DFT results

Q: What does PBE0-D3(BJ)//ωB97X-D3(BJ) give for the gas-phase dissociative electron attachment e⁻ + SnH3Ph → SnH3⁻ + Ph (remark: not checked against measurements)?
A: The thermochemical onset at 0 K is 1.36 eV.

Q: What does ωB97M-V//ωB97X-D3(BJ) give for the gas-phase ion-pair formation e⁻ + GeCl2(NH3) → GeCl(NH3)⁺ + Cl⁻ + e⁻ (remark: not checked against measurements)?
A: The thermochemical onset at 0 K is 6.82 eV.

Q: What does ωB97M-V//ωB97X-D3(BJ) give for the gas-phase dissociative electron attachment e⁻ + SiH2(iBu) → SiH2 + iBu⁻ (remark: not checked against measurements)?
A: The thermochemical onset at 0 K is 2.46 eV.

Q: What does ωB97M-V//ωB97X-D3(BJ) give for the electron-attachment-induced fragmentation of vapor-phase NbI₄ into NbI₃⁻ and neutral I (remark: not checked against measurements; unsure, as CCSD(T) disagrees)?
A: The thermochemical onset at 0 K is -0.11 eV.

Task: estimate the ωB97M-V//ωB97X-D3(BJ) result for the gas-phase dissociative electron attachment e⁻ + WOCl4(NCMe) → WOCl3(NCMe)⁻ + Cl (NCMe: acetonitrile) (remark: not checked against measurements; a ground state's spin is unsure).
Answer: thermochemical onset at 0 K 0.57 eV

Task: estimate the PBE0-D3(BJ)//ωB97X-D3(BJ) result for the gas-phase ion-pair formation e⁻ + CF3CF=CHF → CHF=CF⁻ + CF3⁺ + e⁻ (parent molecule: (Z)-1,2,3,3,3-pentafluoropropene) (remark: not checked against measurements).
Answer: thermochemical onset at 0 K 11.79 eV

Task: estimate the B2GP-PLYP-D3(BJ)//ωB97X-D3(BJ) result for the gas-phase ion-pair formation e⁻ + HfH3Cl → HfH2Cl⁺ + H⁻ + e⁻ (remark: not checked against measurements).
Answer: thermochemical onset at 0 K 10.17 eV

Task: estimate the ωB97M-V//ωB97X-D3(BJ) result for the gas-phase dissociative electron attachment e⁻ + PMe2(NCO) → PMe(NCO) + CH3⁻ (remark: not checked against measurements).
Answer: thermochemical onset at 0 K 3.02 eV

Q: What does PBE0-D3(BJ)//ωB97X-D3(BJ) give for the process CFClBrI(g) + e⁻ → CFBrI(g) + Cl⁺(g) + 2e⁻?
A: The thermochemical onset at 0 K is 16.03 eV.

Task: estimate the PBE0-D3(BJ)//ωB97X-D3(BJ) result for the gas-phase dissociative electron attachment e⁻ + SnCl4(OMe2) → SnCl4⁻ + Me2O (remark: not checked against measurements).
Answer: thermochemical onset at 0 K -2.16 eV

Task: estimate the ωB97M-V//ωB97X-D3(BJ) result for the Cl⁻ + MoCl₄(NH₂)⁺ ion-pair channel of gas-phase MoCl₅(NH₂) under electron impact (remark: not checked against measurements).
Answer: thermochemical onset at 0 K 6.48 eV

Task: estimate the B2GP-PLYP-D3(BJ)//ωB97X-D3(BJ) result for the gas-phase ion-pair formation e⁻ + VBr4 → VBr3⁺ + Br⁻ + e⁻ (remark: not checked against measurements).
Answer: thermochemical onset at 0 K 8.08 eV

Task: estimate the CCSD(T)//ωB97X-D3(BJ) result for the Cl⁻ + ZnCl(AsH₃)⁺ ion-pair channel of gas-phase ZnCl₂(AsH₃) under electron impact (remark: not checked against measurements).
Answer: thermochemical onset at 0 K 7.22 eV

Task: estimate the ωB97M-V//ωB97X-D3(BJ) result for the process NI₂(g) + e⁻ → NI(g) + I⁺(g) + 2e⁻ (remark: not checked against measurements).
Answer: thermochemical onset at 0 K 11.50 eV

Q: What does r2SCAN-D4//ωB97X-D3(BJ) give for the gas-phase dissociative electron attachment e⁻ + AlMe(vinyl) → AlMe + C2H3⁻ (remark: not checked against measurements)?
A: The thermochemical onset at 0 K is 1.88 eV.

Task: estimate the CCSD(T)//ωB97X-D3(BJ) result for the gas-phase dissociative ionization e⁻ + SbMe2(SMe) → SbMe2 + SMe⁺ + 2 e⁻ (remark: not checked against measurements).
Answer: thermochemical onset at 0 K 11.76 eV